Calculated properties

Formula  Space group  System  experiment  Theory  Remark  Result
LiBa₂YH₄O₂  I4/mmm, #139  -  -  DFT (r2SCAN)  -  formation energy per atom -1.48 eV atom⁻¹
FeB4O7  Cmcm  -  -  r2SCAN+U  -  ρ 3.79 g/cc; decomposition energy ΔE_d (compound minus competing phases) 7 meV per atom
Ba₃Ho₂O₅Cl₂  I4/mmm, #139  -  -  DFT (r2SCAN)  -  volume 20.1 Å³/atom
Bi8In3IrTa3AsO28  P1  (-112) surface  -  DFT (r2SCAN)  may be polar  surface energy per unit area 0.83 J/m²
Sc₂Co₃Ga(101̄2) slab  P3̄m1, #164  -  -  DFT (r2SCAN)  -  surface energy per unit area 1.62 J/m²
Li₂₄NiZn₇P₄(0001) slab  P3m1, #156  -  -  DFT (r2SCAN)  -  molecular N₂ adsorption energy (DFT, r2SCAN) -1.48 eV
A-type lanthanum(III) oxide  -  -  La2O3 (C-form, Ia-3): optical gap = 5.6 eV (film, onset of strong absorption, UV absorption edge)  hybrid DFT (HSE06)  -  theoretical E_g (direct) 5.41 eV
LaRh₂P₂  I4/mmm, #139  -  -  DFT (r2SCAN)  -  volume 16.7 Å³/atom
VW₂Ga₂B₄  Immm, #71  -  -  DFT (r2SCAN)  -  formation energy per atom -0.33 eV atom⁻¹
Al₄Sb₂Te₂Se  Cmc2₁, #36  -  -  r2SCAN+rVV10  -  magnetic moment 0.00 Bohr magnetons per atom
Au2MoO4  P4/nbm  -  -  DFT (r2SCAN)  -  formation energy per atom -1.08 eV atom⁻¹
Ca₇Ta₁₆TeO₄₈  Cm, #8  -  -  DFT (r2SCAN)  -  volume 13.0 Å³/atom
RbTaTeO₆  Imma, #74  -  -  hybrid DFT (HSE06)  -  volume 15.0 Å³/atom
Mg₂Mn₃O₈  P4₃32, #212  -  -  hybrid DFT (HSE06)  -  volume 10.6 Å³/atom
V₂TeO₇(100) slab  P2₁3, #198  -  -  DFT (r2SCAN)  -  surface energy per unit area 0.11 J/m²
In₄AlSbAs₄(100) slab  I4̄, #82  -  -  DFT (r2SCAN)  -  surface energy per unit area 0.68 J/m²
BiFeO4  P2/c  start: HSE06  -  spin-polarised G₀W₀@HSE06  -  onset of empty d states above E_C in HSE06-based G0W0 1.98 eV
Mn₃B₄  Immm, #71  -  ordered moment = 0.44 μB (powder, for Mn, Mn at 4(g) site, neutron diffraction)  DFT (r2SCAN)  -  max. atomic moment 2.45 Bohr magnetons; magnetization 1.44 T; absolute spin polarisation at the Fermi level 14 %; energy change from FM to the most stable non-FM ordering 34 meV per magnetic atom
K6Mo2O9  Fm-3m  -  -  DFT (r2SCAN)  -  formation energy per atom -2.09 eV atom⁻¹
VO(NO3)3  P21/c  interstitial H  -  the study of a defect in HSE06 (with r2SCAN+rVV10's lattice and size correction)  -  min(E_T − E_V, E_C − E_T) for the deepest defect level in HSE06 1.66 eV; depth of the hydrogen interstitial donor level below the conduction band edge, from HSE06 3.18 eV; formation energy of interstitial H⁺ at the valence band maximum (HSE06, relative to H₂ gas) -1.96 eV
TaVO₅  Cmcm, #63  -  -  hybrid DFT (HSE06)  -  theoretical E_g (direct) 3.74 eV; theoretical band gap with SOC 3.66 eV
Zn₃Al₆SiP₄Se₈(106) slab  I4̄, #82  -  -  DFT (r2SCAN)  may be polar  surface energy per unit area 0.74 J/m²
Zr6AlC4  Cmcm  -  -  DFT (r2SCAN)  -  theoretical bandgap 0.00 eV
SrY₆TcSi₈O₂₈  P1, #1  -  -  DFT (r2SCAN)  -  theoretical E_g (direct) 3.11 eV